Computed values

| Compound | Space group | System | Theory | Remark | Result | measured |
|---|---|---|---|---|---|---|
| 3R-GaSe | - | -0.8% isotropic strain within the (0001) plane | PBE+D3(BJ) | - | cell parameter a 3.750 Å; unit-cell edge length c 23.92 Å; crystallographic density D_x 5.086 g/cm³; average nearest-neighbor distance ⟨d_NN⟩ 2.462 Å; shortest Se nearest-neighbour distance 2.474 Å; first-shell Se bond distance (max.) 2.475 Å | unstrained GaSe (phase not stated): density 5040 kg/m³; unstrained GaSe (γ, R3m): a = 3.755, c = 23.92 Å |
| Ti3C2Si | P63/mmc, #194 | -1.6% isotropic strain within the (0001) plane | PBEsol | - | density of states within about 0.4 eV of the Fermi energy 0.307 states/eV per atom; energy difference ΔE with respect to the unstrained lattice 8.311 meV atom⁻¹; direction-averaged in-plane stress σ_ip (positive for tension) -7.085 GPa | - |
| SnSiO4 | P-421m, #113 | - | PBE | - | crystallographic density D_x 5.722 g/cm³; average nearest-neighbor distance ⟨d_NN⟩ 1.847 Å; cell parameter a 4.525 Å; unit-cell edge length c 5.975 Å; average Sn-site bond length (6 nearest neighbors) 2.061 Å | - |
| BiNaTe2 | I41/amd, #141 | strained +4.5% in shear between [110] and [001] | r2SCAN | doubtful: the cells may differ in a second way, such as a distortion that only some of them made, so their differences needn't come from the stated change | energy difference ΔE with respect to the unstrained lattice -4.158 meV atom⁻¹; shear stress 0.354 GPa | - |
| Sn2Ti2S5Se3 | Pm, #6 | uniaxial [100] strain of -2.4% | r2SCAN+D3(BJ) | - | cell parameter a 6.207 Å; unit-cell edge length b 3.605 Å; unit-cell edge length c 11.96 Å; crystallographic density D_x 4.534 g/cm³; average nearest-neighbor distance ⟨d_NN⟩ 2.497 Å; shortest Sn nearest-neighbour distance 2.539 Å | - |
| Mo4GaSe8 | F-43m | +1.6% biaxial strain in the (001) plane | PBEsol | - | calculated band gap 0.00 eV | - |
| WSeS | Cm, #8 | +1% isotropic strain within the (001) plane | PBE+D3(BJ) | - | first-shell S bond distance (max.) 2.416 Å; lattice strain Δd/d_0 of the (001) planes -0.532 % | - |
| Pb2STe | P4/mmm, #123 | - | PBE | - | cell parameter a 4.463 Å; unit-cell edge length c 6.317 Å; crystallographic density D_x 7.575 g/cm³; average nearest-neighbor distance ⟨d_NN⟩ 3.156 Å | - |
| C15 Fe2Y | - | -4.5% isotropic strain within the (111) plane | PBE | - | density of states within about 0.2 eV of the Fermi energy 0.937 states/eV per atom; spin polarization ratio near the Fermi energy -1.49 %; largest local magnetic moment (spin contribution) 1.794 μB; direction-averaged in-plane stress σ_ip (positive for tension) -10.04 GPa | unstrained Fe2Y (cubic, Fd-3m): ordered moment 1.77 μB (for Fe, from net magnetization and neutron Y moment) |
| PdPtTe2S2 | Pm, #6 | -0.8% isotropic strain within the (001) plane | optB88-vdW | - | density of states within about 0.2 eV of the Fermi energy 0.244 states/eV per atom; energy difference ΔE with respect to the unstrained lattice 0.349 meV atom⁻¹; direction-averaged in-plane stress σ_ip (positive for tension) 0.178 GPa | - |
| SnGeCO | R3m, #160 | - | MACE-MPA-0 (machine-learned potential) | - | atomic volume 16.3 Å3/atom | - |
| In4PAs3 | P-43m, #215 | uniaxial [111] strain of +1.6% | GFN1-xTB (tight binding) | without LO-TO splitting | top zone-centre optical mode 319 cm-1 | - |